Ca₂LaGa₄ (space group Immm, No. 71) / r2SCAN meta-GGA / electric field gradient (EFG) Vzz at calcium nuclei -0.82 ×10²¹ V/m² / EFG asymmetry (Ca) 0.35 / magnitude of e²qQ/h at the Ca site 0.809 MHz / Ca NQR frequency ν_NQR (highest line) 0.171 MHz / electric field gradient (EFG) Vzz at lanthanum nuclei -3.85 ×10²¹ V/m² / EFG asymmetry (La) 0.24